DFT-PBEsol predicts that interstitial O diffusion along the Σ3 (111)[1-10] symmetric tilt boundary of CsCl-type RhAl (remark: not checked against measurements) has a segregation energy relative to the same defect in bulk RhAl (negative = favourable) of -1.06 eV.